* LiScPdGe (F-43m), (110) surface, 6.6 Å film: DFT (PBEsol) surface energy per unit area 1.3 J/m^2
* (10-10) Hf2NiAsP surface (#194), 9.8 Å film: r2SCAN+rVV10 (remark: doubtful: it includes the strain energy of another functional's geometry) surface energy per unit area 2.2 J/m^2
* Sc4TiO4Se4 (C2/m), (100) surface, 19.7 Å film: SevenNet-0 (machine-learned potential) surface energy per unit area 0.6 J/m^2
* (100) BaAu2InBi surface (#119), 7.0 Å film: PET-OMat-S (machine-learned potential) surface energy per unit area 0.5 J/m^2
* (11-20) ordered AlP0.2Sb0.8 surface (#160), 6.4 Å film: PET-OMAD-S+D3(BJ) (machine-learned potential) surface energy per unit area 0.9 J/m^2
* PdAu4Al (Amm2), (010) surface, 4.0 Å film: SevenNet-0 (machine-learned potential) surface energy per unit area 0.9 J/m^2
* (110) TiPd3Zn2 surface (#123), 8.1 Å film: r2SCAN+D3(BJ)-ATM surface energy per unit area 1.9 J/m^2
* PtGe2 (Pnnm), (110) surface, 12.7 Å film: hybrid DFT (HSE06) (remark: doubtful: it includes the strain energy of another functional's geometry) surface energy per unit area 0.9 J/m^2
* (11-20) BaLaNO surface (#160), 11.3 Å film: vdW-DF (remark: doubtful: it includes the strain energy of another functional's geometry) surface energy per unit area 1.0 J/m^2
* (110) pyrite-type sodium superoxide surface, 7.7 Å film: rVV10 (remark: doubtful: it includes the strain energy of another functional's geometry) surface energy per unit area 0.3 J/m^2
* Hg2ZnS3 (Cmc21), (010) surface, 10.5 Å film: SevenNet-l3i5 (machine-learned potential) surface energy per unit area 0.2 J/m^2
* (100) AgPS surface (#62), 17.7 Å film: DFT (LDA) (remark: doubtful: it includes the strain energy of another functional's geometry) surface energy per unit area 0.4 J/m^2
* (010) ordered Ga0.5Al0.5As0.5Sb0.5 surface (#25), 6.3 Å film: hybrid DFT (HSE06) surface energy per unit area 0.7 J/m^2
* (110) AgCu6 surface (#71), 8.4 Å film: SG4 (remark: doubtful: it includes the strain energy of another functional's geometry) surface energy per unit area 1.5 J/m^2
* (001) Au4Cu4Ge surface (#139), 5.7 Å film: PET-MAD-S 1.6 (machine-learned potential) surface energy per unit area 1.1 J/m^2
* (010) ZrPd2Si2 surface (#36), 16.8 Å film: rev-vdW-DF2 (remark: doubtful: it includes the strain energy of another functional's geometry) surface energy per unit area 2.1 J/m^2
* (110) full-Heusler ScPd2Pb surface, 4.7 Å film: hybrid DFT (HSE06) (remark: doubtful: it includes the strain energy of another functional's geometry) surface energy per unit area 1.0 J/m^2
* GaBiO4 (Cmmm), (010) surface, 10.1 Å film: DFT (PBEsol) surface energy per unit area 0.6 J/m^2
* (110) BaLa3 surface (#123), 10.5 Å film: DFT (r2SCAN) surface energy per unit area 0.6 J/m^2
* (100) AgIBr2 surface (#12), 7.4 Å film: PBEsol+D3(BJ) (remark: doubtful: it includes the strain energy of another functional's geometry) surface energy per unit area 0.3 J/m^2
* (11-20) RbPbTlBr6 surface (#149), 11.3 Å film: mBEEF (remark: doubtful: it includes the strain energy of another functional's geometry) surface energy per unit area 0.1 J/m^2
* Y4AlSe2 (Cmcm), (110) surface, 7.6 Å film: WC (remark: doubtful: it includes the strain energy of another functional's geometry) surface energy per unit area 1.1 J/m^2
* (100) Ba2O surface (#129), 12.6 Å film: AM05 (remark: doubtful: it includes the strain energy of another functional's geometry) surface energy per unit area 0.4 J/m^2
* (001) TiZnBi surface (#139), 13.7 Å film: PET-OMat-S (machine-learned potential) surface energy per unit area 0.2 J/m^2
* BaSi2 (barium disilicide) (#12), (010) slab, 8.3 Å film: hybrid DFT (HSE06) (remark: doubtful: it includes the strain energy of another functional's geometry) surface energy per unit area 0.6 J/m^2
* (100) LaIrRhSb2 surface (#129), 6.8 Å film: r2SCAN+SOC (remark: doubtful: it includes the strain energy of another functional's geometry) surface energy per unit area 1.0 J/m^2
* (010) Pt5Cu7 surface (#12), 4.0 Å film: hybrid DFT (HSE06) (remark: doubtful: it includes the strain energy of another functional's geometry) surface energy per unit area 1.6 J/m^2
* (11-20) TiSi2C3 surface (#156), 4.7 Å film: vdW-DF3-opt1 (remark: doubtful: it includes the strain energy of another functional's geometry) surface energy per unit area 2.7 J/m^2
* (110) NiAlS2 surface (#122), 3.7 Å film: hybrid DFT (HSE06) (remark: doubtful: it includes the strain energy of another functional's geometry) surface energy per unit area 0.3 J/m^2
* LaScO3 (lanthanum scandate) (#187), (11-20) slab, 17.8 Å film: DFT (r2SCAN) surface energy per unit area 1.7 J/m^2
* (11-20) ordered Hg0.75Zn0.25Se0.5Te0.5 surface (#160), 8.8 Å film: hybrid DFT (HSE06) (remark: doubtful: it includes the strain energy of another functional's geometry) surface energy per unit area 0.1 J/m^2
* (100) TiRh5 surface (#65), 3.8 Å film: DFT (LDA) (remark: doubtful: it includes the strain energy of another functional's geometry) surface energy per unit area 3.1 J/m^2